Calculated properties

CdZn5S4Se2 in P3m1, +1.12% [11-20]/[1-100] shear strain by PET-MAD-S 1.6 (machine-learned potential) -> lowest zone-centre optic mode frequency (negative when imaginary) 27.65 cm⁻¹
Pb3Sn3S2Se4 in P-3m1, +0.75% uniaxial strain along [1-100] by SG4 -> lowest zone-centre optic mode frequency (negative when imaginary) 33.52 cm⁻¹
ordered Hg0.25Zn0.75Se0.5Te0.5 in P3m1, [11-20] axis strained uniaxially by -1.5% by N12 -> lowest zone-centre optic mode frequency (negative when imaginary) 22.18 cm⁻¹
Ta2CrTiMn2 in C2/m, on the lattice of Ta2CrMn2Co by DFT (PBEsol) -> lowest zone-centre optic mode frequency (negative when imaginary) 158.3 cm⁻¹
hafnium zirconium aluminum nitride (HfZr5Al3N3) in Cm, same cell size and shape as HfZr5Ga3N3 by PET-OMat-S (machine-learned potential) -> lowest zone-centre optic mode frequency (negative when imaginary) 69.71 cm⁻¹
Ba4Hf3O10 in I4/mmm by hybrid DFT (HSE06) -> lowest zone-centre optic mode frequency (negative when imaginary) 52.39 cm⁻¹
scandium silver carbide (Sc2Ag2C) in R-3m by PET-OMat-S (machine-learned potential) -> lowest zone-centre optic mode frequency (negative when imaginary) 66.15 cm⁻¹
intermetallic HfCoZn in Cmcm by SevenNet-l3i5 (machine-learned potential) -> lowest zone-centre optic mode frequency (negative when imaginary) 89.16 cm⁻¹
orthorhombic NiGe in Pnma, (001) in-plane biaxial strain of -3% by DFT (PBEsol) -> lowest zone-centre optic mode frequency (negative when imaginary) 104.7 cm⁻¹
iron lead germanide (Fe3PbGe2) in P-6m2 by MACE-MPA-0 (machine-learned potential) -> lowest zone-centre optic mode frequency (negative when imaginary) 96.39 cm⁻¹
barium calcium oxide (Ba2CaO3) in C2/c by DFT (r2SCAN) -> lowest zone-centre optic mode frequency (negative when imaginary) 46.94 cm⁻¹, average high-frequency dielectric constant 3.707, n_avg (long-wavelength limit, mean over directions) 1.925
Hf6Nb2WIn3 in Cmmm by DFT (PBEsol) -> lowest zone-centre optic mode frequency (negative when imaginary) 58.77 cm⁻¹
aluminum selenide (Al2Se5) in C2/m by SevenNet-0+D3(BJ) (machine-learned potential) -> lowest zone-centre optic mode frequency (negative when imaginary) -113.3 cm⁻¹
zirconium silicide (Zr3Si5) in P-62m by DFT (PBEsol) -> lowest zone-centre optic mode frequency (negative when imaginary) 109.5 cm⁻¹, ab-plane electron-phonon resistivity at 300 K 48.84 μΩ·cm, phonon-limited electrical resistivity ρ_c at 300 K 52.31 μΩ·cm, electron-phonon coupling constant λ 1.020, electron mean free path λ (300 K) 2.630 nm
intermetallic Li3Tl in Fm-3m, pressurized to 1.5 GPa by hybrid DFT (HSE06) -> lowest zone-centre optic mode frequency (negative when imaginary) 199.6 cm⁻¹
delafossite AgAlO2 in R-3m by DFT (PBEsol) -> lowest zone-centre optic mode frequency (negative when imaginary) 99.66 cm⁻¹, average κ_L at 300 K 43.69 W m⁻¹ K⁻¹, phonon thermal conductivity perpendicular to the c-axis at 300 K 46.12 W m⁻¹ K⁻¹, lattice thermal conductivity in the c direction at 300 K 38.83 W m⁻¹ K⁻¹, direction-averaged lattice contribution to the thermal conductivity at 300 K with every element isotopically pure 44.20 W m⁻¹ K⁻¹
KHCl2 in R-3m by optPBE-vdW -> lowest zone-centre optic mode frequency (negative when imaginary) 67.70 cm⁻¹
ordered Mg0.5Hg0.5O in P6_3/mmc by DFT (PBEsol) (remark: doubtful: two programs disagree under PBEsol) -> lowest zone-centre optic mode frequency (negative when imaginary) 33.11 cm⁻¹
CdHe2HfF6 in Fm-3m by DFT (PBEsol) -> lowest zone-centre optic mode frequency (negative when imaginary) 36.50 cm⁻¹, average high-frequency dielectric constant 2.140, n_avg (long-wavelength limit, mean over directions) 1.463, optical birefringence (extraordinary minus ordinary) 0.000
N3Cl in Cmc21, at 2 GPa by HSE06+D3 -> lowest zone-centre optic mode frequency (negative when imaginary) 75.15 cm⁻¹
Cs4RbCuO2Te in P4/mmm, +1.12% [110]/[001] shear strain by hybrid DFT (HSE06) -> lowest zone-centre optic mode frequency (negative when imaginary) 29.84 cm⁻¹
Cd3Sn3Se2Te4 in C2/m by DFT (PBEsol) -> lowest zone-centre optic mode frequency (negative when imaginary) 30.87 cm⁻¹
calcium gallium nitride (Ca3GaN) in Pm-3m by DFT (PBEsol) -> lowest zone-centre optic mode frequency (negative when imaginary) 106.0 cm⁻¹, electron mean free path λ (300 K) 4.195 nm
intermetallic CaPd2Sn in R-3m by hybrid DFT (HSE06) -> lowest zone-centre optic mode frequency (negative when imaginary) 81.96 cm⁻¹